Compound	Space group	System	Method	Remark	Formation energy [eV]	experimental value
hexagonal hafnium (Hf)	P6$_3$/mmc, No. 194	V$_\text{Hf}^{×}$	r2SCAN+rVV10 on rescaled r2SCAN geometries	not checked against measurements	2.7	Hf (α (hcp), P63/mmc): vacancy formation energy = 2.45 eV